{"compound": "SnZr2HfO8", "space_group": "Pmm2, No. 25", "method": "DFT (r2SCAN)", "calculated E_gap [eV]": 3.0}
{"compound": "LuLaMgO4", "space_group": "I4mm, No. 107", "method": "HSE06@PBE", "calculated E_gap [eV]": 4.7}
{"compound": "Cd3SSe2", "space_group": "P3m1, No. 156", "method": "HSE06@PBE", "calculated E_gap [eV]": 1.3}
{"compound": "PbHgSeTe", "space_group": "Pmm2", "method": "DFT (r2SCAN)", "remark": "doubtful: the gap is so narrow that the bands may be crossed or inverted", "calculated E_gap [eV]": 0.1}
{"compound": "GeSiN2O", "space_group": "Cc, No. 9", "system": "ε_biax = +1.5% in the (001) plane", "method": "HSE06@PBE", "calculated E_gap [eV]": 5.2}
{"compound": "BAlAsSb", "space_group": "R3m", "method": "HSE06@PBE", "calculated E_gap [eV]": 1.3}
{"compound": "Nb2TaHfN4", "space_group": "P3m1, No. 156", "method": "rev-vdW-DF2", "calculated E_gap [eV]": 0.0}
{"compound": "1T-HfS2", "method": "GW (G0W0@LDA)", "calculated E_gap [eV]": 1.9, "experiment": "band gap = 1.96 eV (indirect)"}
{"compound": "SnTi2Pb3O9", "space_group": "P4/mmm, No. 123", "system": "at 3 GPa", "method": "HSEsol", "calculated E_gap [eV]": 2.9}
{"compound": "GeCSi2O8", "space_group": "P3, No. 143", "method": "DFT (r2SCAN)", "calculated E_gap [eV]": 4.6}
{"compound": "Sn2AsBr", "space_group": "Pmn21, No. 31", "system": "ε_biax = +2% in the (010) plane", "method": "GLLB-SC", "calculated E_gap [eV]": 0.9}
{"compound": "Ru3Pt", "space_group": "Pmm2", "system": "+0.8% uniaxial strain along [010]", "method": "WC", "calculated E_gap [eV]": 0.0}
{"compound": "SnSTe", "space_group": "P3m1, No. 156", "system": "[0001] axis strained by +3%, remaining dimensions unchanged", "method": "DFT (r2SCAN)", "calculated E_gap [eV]": 0.0}
{"compound": "AlGa5P5As", "space_group": "Cm, No. 8", "system": "at 0.5 GPa", "method": "HSE06@PBE", "calculated E_gap [eV]": 1.2}
{"compound": "ordered PbSe0.25Te0.75", "space_group": "R-3m, No. 166", "system": "uniaxial [11-20] strain of +3%", "method": "DFT (PBEsol)", "calculated E_gap [eV]": 0.5}
{"compound": "GaB3N3P", "space_group": "Pmm2, No. 25", "system": "at 2 GPa", "method": "HSE06@PBE", "calculated E_gap [eV]": 2.5}